Computed values

GaSi3C3N (Pm) by r2SCAN meta-GGA => strongest Raman line 707 cm-1, strongest Raman line percent of area 16, strongest Raman line efficiency 32 ×10⁻⁹ per cm per sr, total Raman efficiency 210 ×10⁻⁹ per cm per sr, mean electronic permittivity 6.26
BiLuO4 (C2/c) by r2SCAN meta-GGA => strongest Raman line 636 cm-1, strongest Raman line percent of area 50, strongest Raman line efficiency 8300 ×10⁻⁹ per cm per sr, total Raman efficiency 17000 ×10⁻⁹ per cm per sr, mean electronic permittivity 5.92
CdBeTe2 (I-42d) by r2SCAN+rVV10 and r2SCAN => strongest Raman line 74 cm-1, strongest Raman line percent of area 42, strongest Raman line efficiency 1400 ×10⁻⁹ per cm per sr, total Raman efficiency 3400 ×10⁻⁹ per cm per sr, mean electronic permittivity 7.36
Ga2Zn2O5 (R3m) by r2SCAN meta-GGA => strongest Raman line 651 cm-1, strongest Raman line percent of area 39, strongest Raman line efficiency 26 ×10⁻⁹ per cm per sr, total Raman efficiency 66 ×10⁻⁹ per cm per sr, mean electronic permittivity 4.05